First-principles data

compound	space group	case	functional	result
LaCo2B2	I4/mmm	-0.8% biaxial strain in the (001) plane	DFT (r2SCAN)	density of states within about 0.2 eV of the Fermi level 0.421 states/eV per atom; energy relative to the unstrained cell 1.819 meV/atom; mean in-plane stress, positive in tension -2.721 GPa
h-TiAl2	-	-	PW91	density of states within about 0.2 eV of the Fermi level 0.427 states/eV per atom